Computed values

Ge4Se3S (P-1), Pd dopant on a Ge site (Pd(Ge)), an ordered alloy, on the 2i site with 1 S + 2 Se neighbours at a mean 2.53 Å, with the pure elements as reservoirs
functional: r2SCAN+rVV10 with HSE06 band edges
remark: not checked against measurements
formation energy with Fermi level in mid gap: 0.48 eV
most stable charge with Fermi level in mid gap: -2 e

GaAlSb2 (P-4m2), Ti interstitial defect (Ti(i)), an ordered alloy, with the pure elements as reservoirs
functional: r2SCAN+rVV10 with HSE06 band edges
remark: a lower state may be missing; not checked against measurements
formation energy with Fermi level in mid gap: 0.85 eV
most stable charge with Fermi level in mid gap: 1 e

zinc-blende CdS (F-43m), I on S's site, with the pure elements as reservoirs
functional: rev-vdW-DF2 with HSE06 band edges
remark: not converged with the cell's size; not checked against measurements
formation energy with Fermi level in mid gap: 0.22 eV
most stable charge with Fermi level in mid gap: 1 e

MgZnO2 (Pmc21), Br on O's site, an ordered alloy, on the 2a site with 2 Mg + 2 Zn neighbours at a mean 1.98 Å, with the pure elements as reservoirs
functional: r2SCAN with HSE06 band edges
remark: not converged with the cell's size; not checked against measurements
formation energy with Fermi level in mid gap: 2.20 eV
most stable charge with Fermi level in mid gap: 1 e

InAlP2 (P-4m2), Ba dopant on an In site (Ba(In)), with the pure elements as reservoirs
functional: hybrid DFT (HSE06)
remark: not checked against measurements
formation energy with Fermi level in mid gap: 1.09 eV
most stable charge with Fermi level in mid gap: -1 e
formation energy with Fermi level at valence band top (charge +1): 0.99 eV
formation energy with Fermi level at valence band top (charge 0): 1.57 eV
formation energy with Fermi level at valence band top (charge -1): 2.22 eV

hexagonal La2O3 (P-3m1), Be dopant on a La site (Be(La)), with the pure elements as reservoirs
functional: r2SCAN with HSE06 band edges
remark: not checked against measurements
formation energy with Fermi level in mid gap: 4.16 eV
most stable charge with Fermi level in mid gap: -1 e

sphalerite ZnSe, Nb dopant on a Zn site (Nb(Zn)), with the pure elements as reservoirs
functional: rev-vdW-DF2 with HSE06 band edges
remark: not checked against measurements
formation energy with Fermi level in mid gap: 1.96 eV
most stable charge with Fermi level in mid gap: 1 e

ScAl7N8 (Cm), Gd dopant on a Sc site (Gd(Sc)), an ordered alloy, with the pure elements as reservoirs
functional: hybrid DFT (HSE06)
remark: a hybrid suits this metal reservoir poorly; the guest's 4f shell is frozen; not checked against measurements
formation energy with Fermi level in mid gap: 2.12 eV
most stable charge with Fermi level in mid gap: 0.00 e
formation energy with Fermi level at valence band top (charge +1): 1.54 eV
formation energy with Fermi level at valence band top (charge 0): 2.12 eV